* hcp hafnium, (10-10) facet, d_slab = 11.0 Å: GGA-PBEsol mean distance to the nearest neighbour 3.052 Å, distance between the film's outermost nuclei 8.906 Å, shortest distance between two atoms 3.045 Å
* tetragonal CuSnO2 (No. 99), two-dimensional structure, 1 monolayer: PBE+D3(BJ) mean distance to the nearest neighbour 2.024 Å, height between the outermost atoms 1.554 Å, lattice constant a 3.826 Å
* trigonal CuCo2 (No. 164), (11-20) facet, d_slab = 6.2 Å: GGA-PBEsol mean distance to the nearest neighbour 2.355 Å, distance between the film's outermost nuclei 4.905 Å, shortest distance between two atoms 2.312 Å
* InAl2P3 (P3m1), (11-20) surface, 4.0 Å film: GGA-PBE mean distance to the nearest neighbour 2.346 Å, distance between the film's outermost nuclei 2.707 Å, shortest distance between two atoms 2.305 Å
* trigonal PbCa2F6 (No. 164), (10-10) facet, d_slab = 10.4 Å: GGA-PBE mean distance to the nearest neighbour 2.301 Å, distance between the film's outermost nuclei 9.605 Å, shortest distance between two atoms 2.120 Å
* rhombohedral PtZnAs2 (No. 160), (11-20) facet, d_slab = 8.2 Å: GGA-PBE mean distance to the nearest neighbour 2.452 Å, distance between the film's outermost nuclei 7.022 Å, shortest distance between two atoms 2.380 Å
* cubic NiLuP (No. 216), (110) facet, d_slab = 6.1 Å: GGA-PBEsol mean distance to the nearest neighbour 2.413 Å, distance between the film's outermost nuclei 4.382 Å, shortest distance between two atoms 2.378 Å
* tetragonal InSb (indium antimonide) (No. 129), two-dimensional structure, 4 monolayers: PBE+D3(BJ) mean distance to the nearest neighbour 2.994 Å, height between the outermost atoms 18.00 Å, mean spacing of the layers 4.805 Å